Crystal; System; Method; Remark; Result
a-InGaZnO (In:Ga:Zn = 2:1:2); O atom (neighbours Ga at 1.90 Å (which has 4 O), Zn at 1.99 Å (4 O), In at 2.23 Å (6 O), In at 2.27 Å (5 O)), 1 eV broadening applied, energies calibrated with the experimental ZnO peak, for defect-free quenched realization 4 after reorganising to a lower-energy structure; LAK with a full core hole on r2SCAN geometries; "not checked against measurements; a learned potential made the glass"; "O K-edge XAS peak cross-section (1st of 2 peaks) 0.97 Mb; O K-edge XAS intensity at the top of peak 2 of 2 (as a cross section) 1.08 Mb"
melt-quenched amorphous InGaZnO4 (quench rate 270 K/ps); O atom (neighbours Ga at 1.93 Å (which has 6 O), Ga at 1.95 Å (5 O), In at 2.18 Å (5 O)), sample 1, generated by quenching, no defect introduced, smeared by 1 eV, energy axis anchored to the peak position measured for ZnO; r2SCAN with a full core hole; "not checked against measurements; a learned potential made the glass"; "O K-edge XAS peak cross-section (1st of 3 peaks) 0.79 Mb; O K-edge XAS intensity at the top of peak 2 of 3 (as a cross section) 0.90 Mb; O K-edge XANES intensity at the top of peak 3 of 3 (as a cross section) 0.88 Mb"
amorphous In-Ga-Zn oxide (In:Ga:Zn = 3:1:1); "O atom (neighbours Ga at 1.88 Å (which has 4 O), Zn at 2.17 Å (4 O), In at 2.20 Å (6 O), In at 2.23 Å (5 O); 2.69 Å from the defect) at an O vacancy (charge +2; the missing O was bonded to 3 In and 1 Ga; nearest metals Ga at 2.1 Å, In at 2.5 Å, In at 2.5 Å, In at 2.7 Å and In at 3.3 Å), 1 eV broadening, energy scale calibrated to ZnO's measured peak"; r2SCAN with half a core hole; "not checked against measurements; a learned potential made the glass"; "O K-edge XAS peak cross-section (1st of 3 peaks) 1.08 Mb; O K-edge XAS intensity at the top of peak 2 of 3 (as a cross section) 1.01 Mb; O K-edge XANES intensity at the top of peak 3 of 3 (as a cross section) 0.48 Mb"
a-InGaZnO (In:Ga:Zn = 1:1:4); "O atom (neighbours Ga at 1.79 Å (which has 4 O), Zn at 1.93 Å (4 O), Zn at 1.94 Å (4 O); 3.59 Å from the defect) at an O vacancy (charge +2; the missing O was bonded to 1 In, 1 Ga and 2 Zn; nearest metals Ga at 2.0 Å, Zn at 2.1 Å, Zn at 2.6 Å, In at 2.7 Å and Zn at 3.2 Å), 1 eV line broadening, absolute energy scale set by the measured peak of ZnO"; LAK with a full core hole on r2SCAN geometries; "not checked against measurements; a learned potential made the glass; includes a lasting rearrangement of the glass"; "O K-edge XAS peak cross-section (1st of 2 peaks) 0.63 Mb; O K-edge XAS intensity at the top of peak 2 of 2 (as a cross section) 1.07 Mb"
a-InGaZnO (In:Ga:Zn = 10:1:1); O atom (neighbours Zn at 1.98 Å (which has 5 O), In at 2.13 Å (6 O), In at 2.15 Å (6 O), In at 2.22 Å (7 O)), sample 3, generated by quenching, no defect introduced, smeared by 1 eV, energy axis anchored to the peak position measured for ZnO; r2SCAN with a full core hole; "not checked against measurements; a learned potential made the glass"; "O K-edge XAS peak cross-section (1st of 2 peaks) 0.95 Mb; O K-edge XAS intensity at the top of peak 2 of 2 (as a cross section) 0.75 Mb"
non-crystalline In-Ga oxide of metal composition In:Ga = 3:1; "O atom (neighbours In at 1.99 Å (which has 4 O), In at 2.05 Å (5 O), In at 2.13 Å (6 O); 2.01 Å from the defect) at an O vacancy (charge +2; the missing O was bonded to 3 In; nearest metals In at 2.2 Å, In at 2.3 Å, In at 2.3 Å, In at 3.6 Å and In at 3.6 Å), 1 eV line broadening, absolute energy scale set by the measured peak of ZnO"; r2SCAN with a full core hole; "not checked against measurements; a learned potential made the glass"; "O K-edge XAS peak cross-section (1st of 3 peaks) 0.91 Mb; O K-edge XAS intensity at the top of peak 2 of 3 (as a cross section) 0.59 Mb; O K-edge XANES intensity at the top of peak 3 of 3 (as a cross section) 0.50 Mb"
non-crystalline In-Zn oxide of metal composition In:Zn = 1:1; "O atom (neighbours Zn at 2.00 Å (which has 4 O), Zn at 2.02 Å (4 O), Zn at 2.09 Å (4 O), In at 2.20 Å (6 O); 3.44 Å from the defect) at an O vacancy (charge 0; the missing O was bonded to 1 In and 3 Zn; nearest metals In at 1.7 Å, Zn at 1.7 Å, Zn at 1.7 Å, Zn at 2.6 Å and Zn at 3.3 Å), 1 eV line broadening, absolute energy scale set by the measured peak of ZnO"; r2SCAN with a full core hole; "not checked against measurements; a learned potential made the glass"; "O K-edge XAS peak cross-section (1st of 3 peaks) 0.99 Mb; O K-edge XAS intensity at the top of peak 2 of 3 (as a cross section) 0.81 Mb; O K-edge XANES intensity at the top of peak 3 of 3 (as a cross section) 0.75 Mb"
Ga2O3 in the amorphous phase; mean spectrum of 8 random O atoms, sample 3, generated by quenching, no defect introduced, smeared by 1 eV, energy axis anchored to the peak position measured for ZnO; r2SCAN with a full core hole; "not checked against measurements; a learned potential made the glass"; "O K-edge XAS peak cross-section (1st of 2 peaks) 1.06 Mb; O K-edge XAS intensity at the top of peak 2 of 2 (as a cross section) 0.88 Mb"